Q: What does r2SCAN + spin-orbit coupling give for electrons as charge carriers in Mg2ZnCrN4 (I-42m) (remark: The undoped crystal's own electrons and holes change the coefficient by 10 μV/K or more up to 10¹⁸ per cm³ at 900 K, and the second set's often at heavier doping and lower temperature too. Those values hang on the gap, and on giving electrons and holes the same relaxation time. r2SCAN usually makes a gap too narrow. HSE06 gives these bands a gap of 1.91 eV)?
A: The maximum power factor per unit relaxation time (PF/τ) at room temperature is 6.0 ×10¹⁰ W/(m K² s), the maximum power factor per unit relaxation time (PF/τ) at 600 K is 18 ×10¹⁰ W/(m K² s) and the maximum power factor per unit relaxation time (PF/τ) at 900 K is 30 ×10¹⁰ W/(m K² s).

Task: estimate the HSE06 + spin-orbit coupling result for electrons as charge carriers in AsTeS2 (P1).
Answer: thermopower at 600 K for a doping level of 1e+18 cm⁻³ -586 μV/K, thermopower at 600 K for a doping level of 1e+19 cm⁻³ -388 μV/K, thermopower at 600 K for a doping level of 1e+20 cm⁻³ -195 μV/K and thermopower at 600 K for a doping level of 1e+21 cm⁻³ -48 μV/K